First-principles data

## TaNb2P3 in Immm
MACE-MPA-0 (machine-learned potential) results
lowest ω<sub>opt</sub>(Γ) (< 0 if imaginary): -81.75 1/cm

## WMoSSe3 in P3m1, +3% biaxial strain in the (0001) plane
PBE+D3(BJ) results
remark: doubtful: the gap is so narrow that the bands may be inverted
harmonic average of the effective mass of holes over crystal directions: 0.698 m₀

## Ti<sub>2</sub>Sn<sub>3</sub>S<sub>5</sub>Se<sub>5</sub> in P3m1, trigonal, -1.5% (0001) biaxial strain
PET-OMAD-S+D3(BJ) (machine-learned potential) results
volume: 20.5 Å3/atom

## InAlMgO<sub>4</sub> in R3m, rhombohedral, [11-20]–[0001] shear strain: +4.5%
GGA-PBE results
electron band mass: 0.30 m₀

## ZrTaTi2Si4 in Cmmm
GGA-PBEsol results
E<sub>form</sub>: -0.53 eV per atom

## PtNiTe2 in R3m
DFT-LDA results
volume: 20.6 Å3/atom

## TaNb<sub>5</sub>N<sub>6</sub> in P-6m2, hexagonal
r2SCAN meta-GGA results
a-axis lattice constant: 2.951 angstrom
c-axis length: 17.28 angstrom
density: 9.301 g/cm^3
mean nearest-neighbour distance: 2.228 angstrom

## GaIn<sub>6</sub>P<sub>7</sub> in R3m, rhombohedral, -2.4% (0001) biaxial strain
GGA-PBEsol results
harmonic average of the effective mass of holes over crystal directions: 0.144 m₀
strain energy E<sub>s</sub>: 13.05 meV/atom
avg. in-plane stress (+ = tension): -3.639 GPa

## ordered AlP<sub>0.25</sub>As<sub>0.75</sub> in Pc, monoclinic
r2SCAN+rVV10 results
theoretical minimum vertical band gap: 1.711 eV

## Zr2SiN4 in Imma
PET-OMat-S (machine-learned potential) results
bulk modulus B: 188 GPa

## Hf<sub>3</sub>Co<sub>3</sub>Ge<sub>2</sub>Si in P-62m, hexagonal
r2SCAN meta-GGA results
density of states within about 0.2 eV of the Fermi energy: 0.507 states/eV per atom
spin polarization near the Fermi level: 14.05 %
maximum local spin moment: 0.715 Bohr magnetons

## TaO2F in P42/mmc, at 6 GPa
PET-MAD-S 1.6 (machine-learned potential) results
volume: 14.5 Å3/atom

## ordered Hf<sub>0.5</sub>Ti<sub>0.5</sub>NbO<sub>4</sub> in Pm, monoclinic, uniaxially strained by -2.4% along [100]
r2SCAN meta-GGA results
maximum distance from Ti to its first-shell neighbors: 2.022 angstrom
mean transverse normal strain: 0.928 %

## ordered AlP<sub>0.5</sub>As<sub>0.25</sub>Sb<sub>0.25</sub> in Pmm2, orthorhombic, -3% equibiaxial strain in (010), other strain components zero
GGA-PBEsol results
mean nearest-neighbour distance: 2.384 angstrom
distance from aluminum to the closest atom in its first coordination shell: 2.347 angstrom
maximum distance from Al to its first-shell neighbors: 2.577 angstrom

## PdP2 in C2/c, +0.5% biaxial strain in the (001) plane
DFT-LDA results
remark: without LO-TO splitting
maximum zone-center phonon frequency (no LO-TO splitting): 470 1/cm

## Fe3CoPtNi in P3m1, -1.5% biaxial strain in the (0001) plane
DFT-LDA results
theoretical band gap E<sub>g</sub>: 0.00 eV